Within r²SCAN+rVV10 on r²SCAN geometries, interstitial Mn in amorphous HfO₂ (net charge +2, mean of the cells) (remark: not checked against measurements; a learned potential made the glass) is found to have a barrier for 10 Å migration out of its deepest site of 3.02 eV.

an extra Ga atom in amorphous La2O3 (charge +3, mean over cells) was studied in r²SCAN+rVV10 on r²SCAN geometries (remark: not checked against measurements; a learned potential made the glass), where its barrier for 10 Å migration out of its deepest site equals 3.26 eV.

interstitial Ti in a-SiN:H with 20 at.% H (net charge +1, mean of the cells) was studied in DD-PBE0 on r²SCAN geometries (remark: not checked against measurements; the glass is a bond-switching model; charge or spin leaves the guest in some cells; a lower path may be missing), where its barrier for 10 Å migration out of its deepest site equals 3.60 eV.

interstitial Mo in amorphous MgAl₂O₄ (net charge +3, mean of the cells) was studied in PBEsol on r²SCAN geometries (remark: not checked against measurements; a learned potential made the glass), where its barrier for 10 Å migration out of its deepest site equals 3.20 eV.

interstitial Al in amorphous MgAl₂O₄ (net charge 0, mean of the cells) was studied in HSE06 on r²SCAN geometries (remark: not checked against measurements; a learned potential made the glass; a lower path may be missing), where its barrier for 10 Å migration out of its deepest site equals 1.96 eV.

Within HSE06 on r²SCAN geometries, an extra Au atom in amorphous La2O3 (charge +1, mean over cells) (remark: not checked against measurements; a learned potential made the glass) is found to have a barrier for 10 Å migration out of its deepest site of 2.85 eV.

interstitial Ni in amorphous SrTiO₃ (net charge 0, mean of the cells) was studied in HSE06 on r²SCAN geometries (remark: not checked against measurements; a learned potential made the glass; an electronic state is unsure), where its barrier for 10 Å migration out of its deepest site equals 1.78 eV.

interstitial Ni in amorphous In₂O₃ (net charge +2, mean of the cells) was studied in HSE06 on r²SCAN geometries (remark: not checked against measurements; a learned potential made the glass; charge or spin leaves the guest in some cells; an electronic state is unsure), where its barrier for 10 Å migration out of its deepest site equals 2.19 eV.

an extra La atom in amorphous HfSiO4 (charge +3, mean over cells) was studied in PBEsol on r²SCAN geometries (remark: not checked against measurements; a learned potential made the glass; a lower path may be missing; the glass settles at the lowest site, which raises the barrier), where its barrier for 10 Å migration out of its deepest site equals 3.00 eV.

an isolated Ir atom dissolved interstitially in an amorphous Si-rich SiN:H dielectric (H atomic fraction 13%) (net charge 0, mean of the cells) was studied in PBEsol on r²SCAN geometries (remark: not checked against measurements; the glass is a bond-switching model; a lower path may be missing), where its barrier for 10 Å migration out of its deepest site equals 3.92 eV.

interstitial Co in amorphous AlN (net charge 0, mean of the cells) was studied in r²SCAN+rVV10 on r²SCAN geometries (remark: not checked against measurements; a learned potential made the glass; a lower path may be missing), where its barrier for 10 Å migration out of its deepest site equals 2.65 eV.

interstitial La in amorphous ZrSiO₄ (net charge +3, mean of the cells) was studied in PBEsol on r²SCAN geometries (remark: not checked against measurements; a learned potential made the glass), where its barrier for 10 Å migration out of its deepest site equals 2.89 eV.

Within HSE06 on r²SCAN geometries, amorphous SiO₂ with one OH group to six Si, containing one interstitial Ni atom (net charge 0, mean of the cells) (remark: not checked against measurements; the glass is a bond-switching model; a lower path may be missing) is found to have a barrier for 10 Å migration out of its deepest site of 2.07 eV.

an extra W atom in amorphous Si2N2O (charge 0, mean over cells) was studied in r²SCAN+rVV10 on r²SCAN geometries (remark: not checked against measurements; a learned potential made the glass; a lower path may be missing; the guest binds to a flaw of the glass in some cells), where its barrier for 10 Å migration out of its deepest site equals 4.05 eV.

Within DD-PBE0 on r²SCAN geometries, interstitial Mo in a-SiOₓ with stoichiometry parameter x = 1.75 (net charge 0, mean of the cells) (remark: not checked against measurements; the glass is a bond-switching model) is found to have a barrier for 10 Å migration out of its deepest site of 2.29 eV.

Within DD-PBE0 on r²SCAN geometries, an extra titanium atom in porous organosilicate glass (SiCOH) with a 2:3 methyl-to-Si ratio (net charge 0, mean of the cells) (remark: not checked against measurements; the glass is a bond-switching model; a lower path may be missing; a saddle is unconfirmed) is found to have a barrier for 10 Å migration out of its deepest site of 3.17 eV.

Within PBEsol on r²SCAN geometries, one Sn interstitial in carbon-doped oxide (SiCOH) with a methyl-to-Si ratio of 1/3 (net charge 0, mean of the cells) (remark: not checked against measurements; the glass is a bond-switching model; an electronic state is unsure) is found to have a barrier for 10 Å migration out of its deepest site of 1.87 eV.

interstitial Ni in amorphous Y₂Si₂O₇ (net charge +1, mean of the cells) was studied in HSE06 on r²SCAN geometries (remark: not checked against measurements; a learned potential made the glass), where its barrier for 10 Å migration out of its deepest site equals 1.42 eV.

interstitial Au in amorphous HfO₂ (net charge +1, mean of the cells) was studied in r²SCAN (remark: not checked against measurements; a learned potential made the glass; may be too low, as a lower state was found; a lower path may be missing), where its barrier for 10 Å migration out of its deepest site equals 3.12 eV.

Within PBEsol on r²SCAN geometries, a surplus Ni atom in BPSG with three B and two P atoms per 14 Si atoms (net charge +1, mean of the cells) (remark: not checked against measurements; the glass is a bond-switching model) is found to have a barrier for 10 Å migration out of its deepest site of 1.55 eV.

an extra Fe atom in amorphous InGaZnO4 (charge +3, mean over cells) was studied in r²SCAN (remark: not checked against measurements; a learned potential made the glass), where its barrier for 10 Å migration out of its deepest site equals 2.58 eV.

Within DD-PBE0 on r²SCAN geometries, an extra Pd atom in hydrogenated amorphous silicon carbonitride (SiCN:H) with 39% H (charge 0, mean over cells) (remark: not checked against measurements; the glass is a bond-switching model) is found to have a barrier for 10 Å migration out of its deepest site of 1.49 eV.

interstitial La in amorphous Na₂Si₂O₅ (net charge +3, mean of the cells) was studied in r²SCAN+rVV10 on r²SCAN geometries (remark: not checked against measurements; a learned potential made the glass; a saddle is unconfirmed; a lower path may be missing), where its barrier for 10 Å migration out of its deepest site equals 3.37 eV.

interstitial Ir in amorphous Ta₂O₅ (net charge 0, mean of the cells) was studied in PBEsol on r²SCAN geometries (remark: not checked against measurements; a learned potential made the glass), where its barrier for 10 Å migration out of its deepest site equals 1.51 eV.